According to PBEsol, a V(N)⁰ center (site 3 of 8) in monoclinic Al4GaB3N8 in Cm, monoclinic (32 atoms per supercell) has a M_tot per cell of 1 μB and a maximum site-projected spin moment of 0.053 μB.
At the r²SCAN+SOC level, tetragonal RuSrSi3 (100) in I4mm, tetragonal (6.3 Å thick film) (remark: doubtful: it includes the strain energy of another functional's geometry) shows an E_surf of 1.05 J/m2.
According to PBEsol, orthorhombic LaCN2F (100) in Cmcm, orthorhombic (5.8 Å thick film) has an E_surf of 0.79 J/m2.
According to r²SCAN, monoclinic Fr2N2Br (010) in C2/m, monoclinic (9.9 Å thick film) has a ⟨d_NN⟩ of 2.465 angstrom, a slab thickness between the outermost nuclei of 7.602 angstrom and a shortest interatomic distance of 1.150 angstrom.
According to PET-OMat-S (machine-learned potential), tetragonal Cu2MoTi3 in P4/mmm, tetragonal has a single-crystal elastic constant C44 of 37.98 GPa, a Hill-averaged Poisson ratio of 0.368, a longitudinal wave velocity of the polycrystalline aggregate of 5.215 km/s, a transverse sound velocity v_t of the polycrystalline aggregate of 2.387 km/s and a θ_D^el of 324.4 K.
According to HISS, La4N2O3 in C2/m has a computed largest eigenvalue gap in the neighborhood of the Fermi level of 3.014 eV and a computed HOMO-LUMO gap of 3.014 eV.
At the r²SCAN level, Ta8NiB6 in Amm2 (middle pair) shows a lattice parameter a of 9.844 angstrom, a length of lattice vector b of 8.360 angstrom, a unit-cell parameter c of 9.022 angstrom and a shortest Ni···Ni pair distance d_min of 3.389 angstrom.
According to r²SCAN, a V(Te)⁰ center (site 1 of 3) in monoclinic SnGe4S2Te3 in Cm, monoclinic (30-atom simulation cell, with respect to the elemental phases) has a defect formation enthalpy ΔH_f of 1.92 eV.
At the r²SCAN level, orthorhombic CoW3Mo2Ta6 in Immm, orthorhombic shows a formation energy of -0.10 eV atom⁻¹.
According to HSE06, tetragonal GaSb in P42/mnm, tetragonal has a computed E_gap of 0.71 eV. When GaSb (cubic, F-43m) is measured, the band gap is 0.7 eV (300 K).
According to PBEsol, the (10-10) surface of Ti2Cu3Si in P63/mmc (4.2 Å film) has a density of states within about 0.2 eV of the Fermi energy of 1.062 states/eV per atom and a spin polarisation in the vicinity of the Fermi level of 17.05 %.
According to HSE12, a Ga(Ge) center in tetragonal BaLi2GeO4 in I-42m, tetragonal (with 12.5% gallium) has a computed largest eigenvalue gap in the neighborhood of the Fermi level of 5.222 eV, a M_tot per cell of 1 μB and a maximum site-projected spin moment of 0.202 μB.
At the r²SCAN level, the (11-20) surface of In3GaAs4 in P3m1 (4.2 Å film) shows a ⟨d_NN⟩ of 2.515 angstrom, a slab thickness between the outermost nuclei of 2.741 angstrom and a shortest interatomic distance of 2.395 angstrom.
At the PET-OMat-S (machine-learned potential) level, a W(Mo) center (next to 9 Ge) in monoclinic Mo3TaGe7Si in Pm, monoclinic (1/6 substitution) shows an energy of substitution of 0.55 eV.
At the HSE06 level, K3NaO2 in P-3m1 shows a formation energy of -0.93 eV atom⁻¹.
At the r²SCAN level, a Fe(Cr) center in tetragonal CrMo2W in P4/mmm, tetragonal (1/8 substitution) shows a maximum site-projected spin moment of 2.814 μB.